DFT results

Within r2SCAN, Mg diffusion by exchange with a vacancy in NbB₂ (niobium boride) (P6/mmm) (on Nb's site, paired with a vacancy of Nb) (remark: this method missed its lab check; the ideal crystal is unstable in this method) is found to have an activation energy for diffusion with a frozen-in vacancy concentration of 6.19 eV.

Within optB86b-vdW on r2SCAN geometries, Ga diffusion by exchange with a vacancy in MoP (molybdenum phosphide) (P6̄m2) (on P's site, paired with a vacancy of P) (remark: the same calculation in r2SCAN missed its lab check) is found to have an activation energy for diffusion with a frozen-in vacancy concentration of 1.92 eV.

Au migration by the vacancy mechanism in Ni2Al3 (P-3m1) (on Ni's site, paired with a vacancy of Ni) was studied in RPBE on r2SCAN geometries (remark: the same calculation in r2SCAN missed its lab check; the whole cell distorts, so it may depend on the cell's size; an upper bound), where its activation energy for diffusion with a frozen-in vacancy concentration equals 2.41 eV.

K migration by the vacancy mechanism in Nb4N3 (I4/mmm) (on Nb's site, paired with a vacancy of Nb) was studied in r2SCAN (remark: this method missed its lab check), where its activation energy for diffusion with a frozen-in vacancy concentration equals 3.52 eV.

Within optB86b-vdW on r2SCAN geometries, La diffusion by exchange with a vacancy in Ti₂AlC (titanium aluminum carbide) (P6₃/mmc) (on Al's site, paired with a vacancy of Al) (remark: the same calculation in r2SCAN missed its lab check) is found to have an activation energy for diffusion with a frozen-in vacancy concentration of 0.31 eV.

Within optB86b-vdW on r2SCAN geometries, Li migration by the vacancy mechanism in IrAl (Pm-3m) (on Al's site, paired with a vacancy of Al) (remark: the same calculation in r2SCAN missed its lab check; may not be converged with the cell's size; an upper bound) is found to have an activation energy for diffusion with a frozen-in vacancy concentration of 2.68 eV.

Within PBEsol on r2SCAN geometries, Cr diffusion by exchange with a vacancy in RuSi (ruthenium silicide) (Pm3̄m) (on Si's site, paired with a vacancy of Si) (remark: the same calculation in r2SCAN missed its lab check) is found to have an activation energy for diffusion with a frozen-in vacancy concentration of 3.92 eV.

Ta migration by the vacancy mechanism in ScAl (Pm-3m) (on Al's site, paired with a vacancy of Al) was studied in RPBE on r2SCAN geometries (remark: the same calculation in r2SCAN missed its lab check; the whole cell distorts, so it may depend on the cell's size; an upper bound), where its activation energy for diffusion with a frozen-in vacancy concentration equals 2.67 eV.

Rh diffusion by exchange with a vacancy in Ta₂C (tantalum carbide) (P3̄m1) (on Ta's site, paired with a vacancy of Ta) was studied in r2SCAN (remark: this method missed its lab check), where its activation energy for diffusion with a frozen-in vacancy concentration equals 2.57 eV.

In diffusion by exchange with a vacancy in Nb₂N (niobium nitride) (P3̄1m) (on Nb's site, paired with a vacancy of Nb) was studied in optB86b-vdW on r2SCAN geometries (remark: the same calculation in r2SCAN missed its lab check), where its activation energy for diffusion with a frozen-in vacancy concentration equals 2.91 eV.

Within PBEsol on r2SCAN geometries, Rh migration by the vacancy mechanism in TiN (Fm-3m) (on N's site, paired with a vacancy of N) (remark: the same calculation in r2SCAN missed its lab check) is found to have an activation energy for diffusion with a frozen-in vacancy concentration of 3.30 eV.

Zr migration by the vacancy mechanism in TaB2 (P6/mmm) (on Ta's site, paired with a vacancy of Ta) was studied in PBEsol on r2SCAN geometries (remark: the same calculation in r2SCAN missed its lab check), where its activation energy for diffusion with a frozen-in vacancy concentration equals 6.54 eV.

Within PBEsol on r2SCAN geometries, Zr diffusion by exchange with a vacancy in HfN (hafnium nitride) (Fm3̄m) (on Hf's site, paired with a vacancy of Hf) (remark: the same calculation in r2SCAN missed its lab check) is found to have an activation energy for diffusion with a frozen-in vacancy concentration of 4.90 eV.

Os migration by the vacancy mechanism in Ru2Al3 (I4/mmm) (on Ru's site, paired with a vacancy of Ru) was studied in RPBE on r2SCAN geometries (remark: the same calculation in r2SCAN missed its lab check; an upper bound), where its activation energy for diffusion with a frozen-in vacancy concentration equals 2.83 eV.

Rh migration by the vacancy mechanism in MoSi2 (I4/mmm) (on Mo's site, paired with a vacancy of Mo) was studied in optB86b-vdW on r2SCAN geometries (remark: the same calculation in r2SCAN missed its lab check; may not be converged with the cell's size; an upper bound), where its activation energy for diffusion with a frozen-in vacancy concentration equals 5.47 eV.

Ge diffusion by exchange with a vacancy in V₂N (vanadium nitride) (P3̄1m) (on V's site, paired with a vacancy of V) was studied in RPBE on r2SCAN geometries (remark: the same calculation in r2SCAN missed its lab check), where its activation energy for diffusion with a frozen-in vacancy concentration equals 2.13 eV.

Within optB86b-vdW on r2SCAN geometries, Cd diffusion by exchange with a vacancy in intermetallic RuAl (Pm3̄m) (on Ru's site, paired with a vacancy of Ru) (remark: the same calculation in r2SCAN missed its lab check; an upper bound) is found to have an activation energy for diffusion with a frozen-in vacancy concentration of 2.12 eV.

Hf diffusion by exchange with a vacancy in intermetallic OsAl (Pm3̄m) (starting from Hf on Os's site and a vacancy of Os, whose lowest pair has Hf moved to Al's site) was studied in PBEsol on r2SCAN geometries (remark: the same calculation in r2SCAN missed its lab check; an upper bound), where its activation energy for diffusion with a frozen-in vacancy concentration equals 2.96 eV.

Within RPBE on r2SCAN geometries, Ga diffusion by exchange with a vacancy in intermetallic RhAl (Pm3̄m) (on Rh's site, paired with a vacancy of Rh) (remark: the same calculation in r2SCAN missed its lab check; an upper bound) is found to have an activation energy for diffusion with a frozen-in vacancy concentration of 2.90 eV.

Ti diffusion by exchange with a vacancy in NiSi₂ (nickel silicide) (Fm3̄m) (on Ni's site, paired with a vacancy of Ni) was studied in PBEsol on r2SCAN geometries (remark: the same calculation in r2SCAN missed its lab check; an upper bound), where its activation energy for diffusion with a frozen-in vacancy concentration equals 1.31 eV.

Within PBEsol on r2SCAN geometries, Rh diffusion by exchange with a vacancy in NbC (niobium carbide) (Fm3̄m) (on Nb's site, paired with a vacancy of Nb) (remark: the same calculation in r2SCAN missed its lab check; the ideal crystal is unstable in this method) is found to have an activation energy for diffusion with a frozen-in vacancy concentration of 4.36 eV.

Within RPBE on r2SCAN geometries, In migration by the vacancy mechanism in MoC (P-6m2) (on Mo's site, paired with a vacancy of Mo) (remark: the same calculation in r2SCAN missed its lab check) is found to have an activation energy for diffusion with a frozen-in vacancy concentration of 2.65 eV.

Zr diffusion by exchange with a vacancy in Ti₂N (titanium nitride) (P4₂/mnm) (on Ti's site, paired with a vacancy of Ti) was studied in PBEsol on r2SCAN geometries (remark: the same calculation in r2SCAN missed its lab check), where its activation energy for diffusion with a frozen-in vacancy concentration equals 2.21 eV.

Within optB86b-vdW on r2SCAN geometries, Y diffusion by exchange with a vacancy in TiC (titanium carbide) (Fm3̄m) (on Ti's site, paired with a vacancy of Ti) (remark: the same calculation in r2SCAN missed its lab check; an upper bound; a lower path may be missing) is found to have an activation energy for diffusion with a frozen-in vacancy concentration of 4.35 eV.